DFT results

Q: What does r²SCAN give for an O atom (neighbours Ga at 1.83 Å (which has 3 O), Ga at 1.92 Å (5 O), Zn at 1.92 Å (4 O); 3.72 Å from the defect) at an O vacancy holding one H (charge 0; as H on metal; the missing O was bonded to 1 Ga and 2 Zn; nearest metals Zn at 1.9 Å, Ga at 1.9 Å, Zn at 2.2 Å, Ga at 2.8 Å and Zn at 2.9 Å) in amorphous InGaZnO4 (remark: a learned potential made the glass; the structure isn't a minimum in HSE06; this form is never the stable one in HSE06)?
A: The s-orbital spin population in the atom's PAW sphere is 0.004 electrons and the l = 1 projected spin population in the atom's PAW augmentation sphere is 0.075 electrons.

Q: What does HSE06 on r2SCAN geometries give for a Ga atom (neighbours O at 1.84, 1.86, 1.86 and 1.87 Å; nearest metal Zn at 2.82 Å; 5.17 Å from the defect) at an O vacancy holding one H (charge 0; as H on metal; the missing O was bonded to 3 Ga; nearest metals Ga at 1.7 Å, Ga at 2.2 Å, Ga at 2.4 Å, Ga at 3.1 Å and Zn at 3.5 Å) in amorphous GaZnO_x (Ga/Zn = 5/1) (remark: a learned potential made the glass; this form is never the stable one in HSE06)?
A: The s-orbital spin population in the atom's PAW sphere is 0.005 electrons, the l = 1 projected spin population in the atom's PAW augmentation sphere is 0.004 electrons and the on-site d spin population (PAW sphere) is 0.001 electrons.

Q: What does r²SCAN give for an O atom (neighbours Ga at 1.84 Å (which has 3 O), In at 2.21 Å (6 O), In at 2.23 Å (5 O); 2.9 Å from the defect) at an O vacancy (charge +1; the missing O was bonded to 1 In, 1 Ga and 1 Zn; nearest metals Ga at 1.6 Å, In at 2.3 Å, Zn at 2.6 Å, Ga at 3.4 Å and Zn at 3.5 Å) in amorphous In-Ga-Zn oxide (In:Ga:Zn = 2:1:1) (remark: a learned potential made the glass; this form is never the stable one in HSE06)?
A: The s-orbital spin population in the atom's PAW sphere is 0.004 electrons and the l = 1 projected spin population in the atom's PAW augmentation sphere is 0.055 electrons.

Task: estimate the r²SCAN result for a Zn atom (neighbours O at 1.91, 1.94, 2.00 and 2.04 Å; nearest metal In at 3.05 Å; 4.03 Å from the defect) at interstitial H (charge 0; as H on metal; nearest metals Zn at 1.9 Å, In at 2.1 Å, In at 2.4 Å, Zn at 2.8 Å and In at 3.3 Å) in a-In–Ga–Zn–O with cation ratio In:Ga:Zn = 3:1:2 (remark: a learned potential made the glass; the structure isn't a minimum in HSE06; this form is never the stable one in HSE06).
Answer: s-orbital spin population in the atom's PAW sphere -0.001 electrons, l = 1 projected spin population in the atom's PAW augmentation sphere 0.003 electrons and on-site d spin population (PAW sphere) 0.012 electrons

Q: What does HSE06 on r2SCAN geometries give for an In atom (neighbours O at 2.05, 2.07 and 2.12 Å; nearest metal Zn at 2.73 Å; 1.63 Å from the defect) with the most spin in its sphere at an O vacancy (charge +1; the missing O was bonded to 1 In and 3 Zn; nearest metals In at 1.6 Å, Zn at 2.0 Å, Zn at 2.2 Å, Zn at 2.6 Å and Zn at 3.0 Å) in a-In–Ga–Zn–O with cation ratio In:Ga:Zn = 5:1:6 (remark: a learned potential made the glass; this form is never the stable one in HSE06)?
A: The s-orbital spin population in the atom's PAW sphere is 0.102 electrons, the l = 1 projected spin population in the atom's PAW augmentation sphere is 0.085 electrons and the on-site d spin population (PAW sphere) is 0.010 electrons.

Task: estimate the LAK on r2SCAN geometries result for an O atom (neighbours Ga at 1.89 Å (which has 5 O), In at 2.15 Å (4 O), In at 2.22 Å (6 O); 3.09 Å from the defect) at an O vacancy (charge +1; the missing O was bonded to 1 In, 1 Ga and 1 Zn; nearest metals Ga at 1.7 Å, In at 2.0 Å, Zn at 2.3 Å, In at 3.2 Å and Zn at 3.4 Å) in a-In–Ga–Zn–O with cation ratio In:Ga:Zn = 4:2:3 (remark: a learned potential made the glass; this form is never the stable one in HSE06).
Answer: s-orbital spin population in the atom's PAW sphere 0.006 electrons and l = 1 projected spin population in the atom's PAW augmentation sphere 0.088 electrons

Task: estimate the LAK on r2SCAN geometries result for an In atom (neighbours O at 2.05, 2.10, 2.13, 2.16, 2.28 and 2.51 Å; nearest metal Ga at 2.81 Å; 4.12 Å from the defect) at interstitial H (charge 0; as unbonded H; nearest metals Zn at 2.3 Å, Ga at 2.5 Å, Zn at 2.7 Å, Ga at 2.7 Å and In at 2.7 Å) in a-In–Ga–Zn–O with cation ratio In:Ga:Zn = 1:2:1 (remark: a learned potential made the glass; this form is never the stable one in HSE06).
Answer: s-orbital spin population in the atom's PAW sphere 0.005 electrons, l = 1 projected spin population in the atom's PAW augmentation sphere 0.009 electrons and on-site d spin population (PAW sphere) 0.002 electrons

Q: What does r²SCAN give for an In atom (neighbours O at 2.06, 2.07, 2.10, 2.15 and 2.16 Å; nearest metal Zn at 3.00 Å; 4.77 Å from the defect) at an O vacancy (charge +1; the missing O was bonded to 1 In and 2 Ga; nearest metals Ga at 1.8 Å, In at 2.3 Å, Ga at 3.0 Å, Zn at 3.1 Å and Ga at 3.4 Å) in a-In–Ga–Zn–O with cation ratio In:Ga:Zn = 1:1:2 (remark: a learned potential made the glass; it may ionize in a larger cell; this form is never the stable one in HSE06)?
A: The s-orbital spin population in the atom's PAW sphere is 0.012 electrons, the l = 1 projected spin population in the atom's PAW augmentation sphere is 0.005 electrons and the on-site d spin population (PAW sphere) is 0.002 electrons.